{"formula": "monoclinic ZrO2", "case": "Ge_Zr–Hf_Zr complex, charge +1, spin 1/2, about C1 symmetry, nucleus: O with 1 Hf at 2.13 Å and 2 Zr at 2.21 to 2.22 Å, with the most spin", "xc": "HSE06", "N_p↑ − N_p↓ in the atom's PAW sphere [electrons]": 0.636}
{"formula": "orthorhombic HfO2", "sg": "Pca2_1", "case": "C_O–Si_Hf complex, charge -1, spin 1/2, on the O site with 4 Hf at a mean 2.18 Å, about C1 symmetry, nucleus: O with 3 Hf at 2.03 to 2.10 Å, 2.48 Å from the atom with the most spin", "xc": "HSE06", "remark": "this charge is never the stable one; the electron may be partly the host's own", "N_p↑ − N_p↓ in the atom's PAW sphere [electrons]": 0.049}